DFT results

At the r2SCAN level, Ag$_{4}$C$_{2}$S$_{3}$O$_{3}$ (No. 6) shows an atomic volume of 18.0 Å^3/atom.

At the PBEsol level, Ga$_{2}$AlP$_{2}$Sb (No. 156) (under an applied pressure of 3 GPa) shows an atomic volume of 22.0 Å^3/atom.

According to LDA, ordered PbGe$_{0.25}$Sn$_{0.75}$ (No. 8) has an atomic volume of 33.6 Å^3/atom.

At the PBEsol level, Ca2ZrO4 (Pbam) shows an atomic volume of 13.0 Å^3/atom.

According to PBEsol, GaAl$_{3}$N$_{2}$Sb$_{2}$ (No. 35) has an atomic volume of 18.6 Å^3/atom.

According to r2SCAN, trimagnesium dinitride (Mg$_{3}$N$_{2}$) (No. 167) has an atomic volume of 11.9 Å^3/atom.

According to LDA, CuPN2 (I-42d) has an atomic volume of 9.3 Å^3/atom.

At the r2SCAN+D3(BJ)-ATM level, CdGa$_{4}$P$_{4}$Se (No. 160) shows an atomic volume of 21.4 Å^3/atom.

According to HSE06, MoRh$_{2}$Zn (No. 47) has an atomic volume of 14.0 Å^3/atom.

According to r2SCAN-L, MgRuPdIn (No. 216) (under biaxial strain of -2.4% in the (111) plane) has an atomic volume of 15.7 Å^3/atom.

At the PBEsol level, ZrTi$_{2}$O$_{6}$ (No. 8) (under an applied pressure of 7.5 GPa) shows an atomic volume of 11.0 Å^3/atom.

At the r2SCAN level, CdMgSSe (No. 6) shows an atomic volume of 25.7 Å^3/atom.